Calculated properties

Calculations on BNbS4 (space group I41/amd) with DFT (LDA) yield a calculated band gap of 0.45 eV.

With DFT-PBE, we obtain for the (010) facet of WGeSi (space group Cmmm) (16.2 Å film) a calculated band gap of 0.00 eV.